Simulation summary

When ordered PtSi₀.₂₅Ge₀.₇₅ (space group Pm) (+1% biaxial strain in the (100) plane) is calculated with PBEsol, the maximum first-shell bond length around germanium is 2.993 angstrom and the out-of-plane strain normal to (100) is -1.048 %.

When GaAl₅N₆ (space group P3m1) is calculated with HSE06@PBE, the theoretical band gap is 4.83 eV.

We ran PBEsol on Co₃Cu₄ (space group R3̄m) (+1% biaxial strain in the (0001) plane) and found that its theoretical band gap is 0.00 eV.

When ordered Hf₀.₇₅Ti₀.₂₅Si₂ (space group C222) (+1% biaxial strain in the (001) plane) is calculated with PBE, the cell parameter a is 8.631 angstrom, the lattice parameter b is 8.926 angstrom, the lattice constant c is 4.979 angstrom, the theoretical density is 6.997 g/cc, the average nearest-neighbor distance ⟨dNN⟩ is 2.625 angstrom and the min. Hf–1NN distance is 2.674 angstrom.

We ran PBE on Cs2CoAsI (space group Ima2) and found that its density of electronic states g(E) within roughly 0.2 eV on either side of the Fermi level is 0.629 states/eV per atom.

We ran PBEsol on rocksalt hafnium nitride and found that its theoretical band gap is 0.00 eV. As measured, HfN (Fm-3m) has a band gap of 0 eV (a metal, no gap).

We ran PBEsol on a sheet of PbSe and found that its cell parameter a is 4.328 angstrom, its average nearest-neighbor distance ⟨dNN⟩ is 2.793 angstrom, its distance between the outermost atomic planes is 2.842 angstrom, its min. Pb–1NN distance is 2.793 angstrom and its maximum first-shell bond length around lead is 3.060 angstrom.

When ordered CdSe₀.₂Te₀.₈ (space group I4/mmm) is calculated with PET-OMAD-S (machine-learned potential), the formation enthalpy is -0.29 eV atom⁻¹.

We ran revPBE on rubidium hydroxide (RbOH) (space group Cmcm) (+1% biaxial strain in the (001) plane) (remark: doubtful: it relaxed to a cell whose proportions differ from the given one's by over 8%) and found that its theoretical band gap is 2.76 eV.

When Ba2ZrRuO6 (space group Fm-3m) (-1% biaxial strain in the (001) plane) is calculated with PBEsol, the density of electronic states g(E) within roughly 0.2 eV on either side of the Fermi level is 0.264 states/eV per atom, the spin polarisation in the vicinity of the Fermi level is -93.25 % and the maximum site-projected spin moment is 1.069 μ_B.

We ran PBEsol on Ge₂SiC (space group P4̄m2) (-1% biaxial strain in the (100) plane) and found that its volume is 16.2 Å3/atom.

When LiHP₂O₆ (space group R32) is calculated with PBEsol (remark: doubtful), the hole eff. mass (directional harmonic avg.) is 3.701 m₀.

We ran PBE on Ta₂Nb₂CN₃ (space group Cm) and found that its density of electronic states g(E) within roughly 0.2 eV on either side of the Fermi level is 0.334 states/eV per atom.

When ordered GaSe₀.₂₅S₀.₇₅ (space group P3m1) (+2.4% uniaxial strain along [1-100]) is calculated with HSE06@PBE, the theoretical band gap is 1.90 eV.

We ran PET-OMAD-S+D3(BJ) (machine-learned potential) on lithium antimonate (LiSbO₃) (space group R3̄) (-4.5% biaxial strain in the (11-20) plane) and found that its strain energy Es is 24.46 meV/atom and its average in-plane stress (σxx + σyy)/2 (tensile > 0) is -8.595 GPa.

When a sheet of VS2 (+3% uniaxial strain in its plane, at right angles to a shortest lattice vector, other dimensions held) is calculated with LDA, the average nearest-neighbor distance ⟨dNN⟩ is 2.313 angstrom, the distance between the outermost atomic planes is 2.898 angstrom, the min. S–1NN distance is 2.313 angstrom and the maximum first-shell bond length around sulfur is 2.331 angstrom.